First-principles data

PBEsol predicts that C solute at an asymmetric (10 -9 -1 7)/(5 -11 6 7) boundary (θ = 22°) in HCP Ru (most stable arrangement found, 6.75 solute atoms per nm²) (remark: not checked against measurements) has a ΔE<sub>seg</sub> averaged per solute atom, reference most stable site in bulk Ru (negative = bound) of -1.37 eV.